DFT results

## Na3LiW2O8 (P1)
r²SCAN+rVV10 results
cell volume per atom: 11.9 Å3/atom

## In₂(NO₂)Cl₅ (C2, No. 5)
rev-vdW-DF2 results
net magnetic moment μ: 0.00 μB per atom